Computed values

DFT-PBEsol gives cubic dimagnesium germanide (remark: doubtful: the gap is so narrow that the bands may be crossed or inverted) a calculated smallest direct gap of 1.049 eV. As measured, it has a smallest direct gap of 1.6 eV (fluorite, Γ15 to Γ1 transition, from optical spectra).
AM05 predicts that fluorite calcium difluoride (+0.5% isotropic strain within the (111) plane) has a mean electron effective mass of 0.56 m_e.
PET-OMAD-S (machine-learned potential) predicts that W3GeSi5 [Cm] (+1.2% isotropic strain within the (001) plane) has a volume of 14 Å³/atom.
SevenNet-0 (machine-learned potential) predicts that cobalt monoaluminide [Cm] (-1% isotropic strain within the (010) plane) (remark: doubtful: it relaxed to a cell whose proportions differ from the given one's by over 8%) has an energy relative to the unstrained cell of 1.083 meV/atom and a mean in-plane stress, positive in tension of -1.400 GPa.
DFT (LDA) predicts that HfNiSi [F-43m] has a formation energy of -0.9 eV/atom.
DFT-r2SCAN predicts that Fe2PdMn [P3m1] (remark: not the ground state) has a net magnetic moment of 2.3 μB/atom.
PET-MAD-S 1.6 (machine-learned potential) gives ordered W0.75Mo0.25O3 [P4/mmm] (-3% strain applied along the [100] axis) a volume of 13 Å³/atom.
DFT-PBEsol predicts that CaPbNb2O6 [P4/mmm] has a formation energy of -2.5 eV/atom.
DFT-PBE gives HfSnSi2O8 [I-4m2] a mean electron effective mass of 0.41 m_e.
PW91 gives hafnium germanate [P-421m] (+2.4% isotropic strain within the (001) plane) a mean electron effective mass of 0.40 m_e.
MACE-MPA-0+D3(BJ) (machine-learned potential) predicts that CuMn2BiTe4 [Cm] (+4.5% isotropic strain within the (010) plane) (remark: doubtful: it relaxed to a cell whose proportions differ from the given one's by over 8%) has a volume of 31 Å³/atom.
GFN1-xTB (tight binding) predicts that ReMo3Se8 [Imm2] (remark: doubtful: it relaxed to a cell whose proportions differ from the given one's by over 8%) has a volume of 20 Å³/atom.
DFT-PBEsol gives TaWMo2Si8 [I-4m2] a formation energy of -0.5 eV/atom.
PET-OMat-S (machine-learned potential) predicts that CaLaPd4Ge4 [C2/m] (+1.5% strain applied along the [010] axis) has a volume of 20 Å³/atom.
DFT (LDA) gives Nb2Ni3Ag [R-3m] (remark: doubtful) a volume of 13 Å³/atom.
rev-vdW-DF2 gives Sc2SeTe2 [R-3m] a formation energy of -1.4 eV/atom.
DFT-r2SCAN gives NaLiTa2O6 [Cmmm] a mean electron effective mass of 0.45 m_e.
DFT-PBE predicts that Cs4BiTaF12 [P-3m1] has a volume of 24 Å³/atom.
DFT-PBEsol predicts that Ca2HgSb [Fm-3m] (+1% isotropic strain within the (111) plane) has a density of states within about 0.2 eV of the Fermi level of 0.757 states/eV per atom, a mean Fermi velocity of 5.636 10⁵ m/s and a mean in-plane stress, positive in tension of 0.708 GPa.
DFT-PBEsol gives TaMn2 [P63/mmc] (-1% isotropic strain within the (10-10) plane) a lattice constant c of 7.716 Å, a density of 12.82 g/cm³, a mean distance to the nearest neighbour of 2.457 Å, a shortest distance from Ta to its first shell of neighbours of 2.746 Å, a longest distance from Ta to its first shell of neighbours of 2.925 Å and a strain normal to the (10-10) plane of 1.100 %. In the lab, unstrained TaMn2 (C14, P63/mmc) shows a = 4.87, c = 7.95 Å.
DFT-PBE gives rock salt thallium monochloride (same cell size and shape as KCl) (remark: without LO-TO splitting) a highest zone-center phonon frequency of 84 cm-1. Experiment gives unstrained TlCl (Pm-3m) a zone-centre TO phonon of 63 cm⁻¹ (infrared reflectivity oscillator fit).
DFT-PBE predicts that LiVF4 [I41md] (remark: doubtful) has a density of states within about 0.4 eV of the Fermi level of 0.498 states/eV per atom and a spin polarisation near the Fermi level of 100 %.
DFT-PBEsol predicts that TiTaGe2 [Pmm2] has a volume of 16 Å³/atom.
HSE06@PBE gives W4S3Se4Te [P3m1] a calculated smallest direct gap of 1.154 eV.
SevenNet-0 (machine-learned potential) predicts that SnIn2 [Fm-3m] has a volume of 32 Å³/atom.
rVV10 predicts that ScBN2 [P-6m2] has a density of 2.347 g/cm³, a mean distance to the nearest neighbour of 1.841 Å, a lattice constant a of 3.188 Å and a mean distance from the Sc site to its 3 nearest neighbours of 1.841 Å.
DFT-PBE predicts that ordered WSe0.5Te1.5 [P3m1] (-4.5% strain applied along the [1-100] axis) has a calculated smallest direct gap of 1.070 eV.
HSE06@PBE predicts that normal spinel dizinc stannate has a calculated band gap of 2.2 eV.
DFT-PBE gives CaPbZr2O6 [P4/mmm] (remark: doubtful) a mean electron effective mass of 0.67 m_e.
PBEsol+D3(BJ) gives Pb2In2O5 [Ima2] a mean electron effective mass of 0.34 m_e.
DFT-PBE gives a sheet of CdGeI6 (under an in-plane biaxial strain of -0.8%) an electron affinity of 5.7 eV.
DFT-PBEsol gives Sr2ZrSnO6 [P4/m] a lattice constant a of 5.710 Å, a lattice constant c of 4.157 Å, a density of 5.896 g/cm³ and a mean distance to the nearest neighbour of 2.173 Å.